Calculated properties

## Pt(111)/Ir(111) junction
r²SCAN+rVV10 results
work per unit area to separate the interface into two free surfaces: 4.73 J m⁻²
minimum interfacial distance: 2.74 Å
CPD: 0.135 eV

## ZnSe(100)/Bi2Al4O9(001) interface, coincidence cell 3
r²SCAN+rVV10 with HSE06 band edges results
valence band offset E_v(ZnSe) − E_v(Bi2Al4O9): 1.87 eV
conduction band offset E_c(ZnSe) − E_c(Bi2Al4O9): 0.348 eV